First-principles data

Ge7S2SeTe4 [Cm] | PBEsol | lattice constant a: 6.964 Å | lattice constant b: 4.025 Å | lattice constant c: 23.59 Å